First-principles data

Task: estimate the rSCAN result for Zn2SnSiP4 [C2, no. 5].
Answer: harmonic mean of the directional hole effective masses 0.266 m₀

Task: estimate the r2SCAN result for a neutral lanthanum-site vacancy in LaYCN2O2 [P3m1, no. 156] (supercell size: 28 atoms).
Answer: calculated maximum bandgap in the neighbourhood of the Fermi energy 3.144 eV and calculated energy gap between occupied and unoccupied states 0.000 eV

Task: estimate the PBEsol result for the (001) surface of TlPO3 [P21/c] (18.1 Å film).
Answer: E_vac − E_CBM 2.8 eV

Task: estimate the HSE06 result for a neutral indium-site vacancy in InGa3P3Sb [Pmm2, no. 25] (supercell size: 32 atoms, reference: pure elements) (remark: doubtful: it includes the strain energy of another functional's geometry).
Answer: E_form 1.9 eV

Task: estimate the optB88-vdW result for Mg8N4H3F [R-3m, no. 166].
Answer: average electron effective mass 0.41 m₀

Task: estimate the LDA result for ScAgAs2 [P4/nmm].
Answer: D(E) averaged from about 0.2 eV below to about 0.2 eV above E_F 0.314 states/eV per atom

Q: What does LDA give for a two-dimensional crystal of ordered MoSe1.5Te0.5 [Pm, no. 6] (1-layer slab) (remark: doubtful)?
A: The IP is 5.2 eV.

Q: What does HSE06 give for the (110) surface of Ba4SrZn5 [P4/mmm] (5.6 Å film)?
A: The calculated energy gap is 0.0 eV.

Q: What does HSE06 give for a neutral oxygen interstitial defect in NaCuS [P63/mmc, no. 194] (supercell size: 24 atoms, reference: pure elements)?
A: The E_form is -0.3 eV.

Task: estimate the PBEsol result for a (110)-oriented BiAsSe surface [Pnma, no. 62] (film 8.7 angstroms in thickness).
Answer: E_vac − E_CBM 4.0 eV

Q: What does rVV10 give for a two-dimensional crystal of PtPd2Te3Se3 [R3, no. 146] (1-layer slab) (remark: doubtful)?
A: The E_vac − E_CBM is 4.3 eV.

Q: What does vdW-DF-C09 give for a chlorine atom occupying a sulfur lattice site (3-fold site) in Chevrel-phase Mo3S4 (1 out of 16) (remark: doubtful: it includes the strain energy of another functional's geometry)?
A: The substitution energy E_sub is -0.5 eV.

Task: estimate the LDA result for a cobalt atom occupying a chromium lattice site in MoCrC2 [P63/mmc, no. 194] (12.5% Co doping).
Answer: D(E) averaged from about 0.4 eV below to about 0.4 eV above E_F 0.544 states/eV per atom

Task: estimate the BEEF-vdW result for a thin (11-20)-oriented layer of Ir2CoAl (thickness ≈ 8 Å, Ag substituted for the outermost Al).
Answer: magnetization M 0.4 μ_B/atom

Task: estimate the HISS result for a zirconium atom occupying a calcium lattice site (next to 12 Au and 2 Ca) in Ca2Au3Bi [P6/mmm, no. 191] (1 out of 12) (remark: doubtful).
Answer: D(E) averaged from about 0.4 eV below to about 0.4 eV above E_F 0.271 states/eV per atom

Task: estimate the HSE06 result for Al6PAs5 [P-4m2, no. 115].
Answer: calculated maximum bandgap in the neighbourhood of the Fermi energy 2.054 eV and calculated energy gap between occupied and unoccupied states 2.054 eV

Q: What does HSE06 give for a gallium atom occupying a silicon lattice site (site 5 of 6) in Ti3VSi8 [C2, no. 5] (1 out of 24)?
A: The substitution energy E_sub is -0.1 eV.

Task: estimate the MACE-MPA-0 (machine-learned potential) result for HfAgCu [P4/mmm, no. 123].
Answer: incompressibility 124 GPa

Task: estimate the PBEsol+SOC result for Ra2MnF6 [P-3m1, no. 164].
Answer: highest spin magnetic moment among all atomic sites 4.523 Bohr magnetons and largest absolute orbital contribution to an atom's magnetic moment 0.000 Bohr magnetons

Task: estimate the HISS+SOC result for a lead atom occupying a germanium lattice site (site 3 of 3) in ordered Ge0.75Si0.25 [Pmma, no. 51] (1 out of 24).
Answer: calculated maximum bandgap in the neighbourhood of the Fermi energy 0.991 eV and calculated energy gap between occupied and unoccupied states 0.991 eV

Q: What does HSE06 give for a neutral scandium-site vacancy in LaSc2Ga2 [I4/mmm, no. 139] (supercell size: 25 atoms, reference: pure elements) (remark: doubtful: it includes the strain energy of another functional's geometry)?
A: The E_form is 2.1 eV.

Task: estimate the mBEEF result for a neutral indium-site vacancy (5-fold site) in In5AlAs3Sb3 [Amm2, no. 38] (supercell size: 24 atoms).
Answer: D(E) averaged from about 0.4 eV below to about 0.4 eV above E_F 0.361 states/eV per atom

Q: What does r²SCAN+SOC give for a two-dimensional crystal of ordered GaTe0.5S0.5?
A: The E_vac − E_CBM is 4.1 eV.

Task: estimate the r2SCAN result for a neutral cobalt-site vacancy (site 3 of 13) in Co13Pd [Cm, no. 8] (supercell size: 42 atoms).
Answer: D(E) averaged from about 0.4 eV below to about 0.4 eV above E_F 0.844 states/eV per atom, near-E_F spin polarization -69.12 %, cell spin magnetic moment 69.96 Bohr magnetons and highest spin magnetic moment among all atomic sites 1.979 Bohr magnetons